Formula	Symmetry	Case	Theory	Remark	log₁₀ K_eq for the pairing reaction X + Y ⇌ XY at 100 °C (dilute limit, concentrations normalized per host atom)	log₁₀ K_eq for the pairing reaction X + Y ⇌ XY at 400 °C (dilute limit, concentrations normalized per host atom)
Cu	Fm-3m, No. 225	substitutional-interstitial Ni-B pair (Ni on the Cu site), supercell with 108 lattice sites	PBEsol on rescaled r2SCAN geometries	not checked against measurements; the lone B has another site of nearly the same energy; only an order of magnitude, with no vibrational entropy	6.8	4.1
Ru	P63/mmc, No. 194	substitutional-interstitial Cu-N pair (Cu on the Ru site), supercell with 96 lattice sites	PBEsol on rescaled r2SCAN geometries	not checked against measurements; only an order of magnitude, with no vibrational entropy	4.8	3.1
Mo	Im-3m, No. 229	substitutional-interstitial Si-N pair (Si on the Mo site), supercell with 108 lattice sites	r2SCAN	not checked against measurements; the interaction reaches far, so further shells and periodic images may matter; only an order of magnitude, with no vibrational entropy	9.9	5.6
Al	Fm-3m	Mo-O pair (Mo on Al's site and interstitial O), 108-site supercell	RPBE on rescaled r2SCAN geometries	not checked against measurements; may not be converged with the k-mesh; only an order of magnitude, with no vibrational entropy	1.6	1.4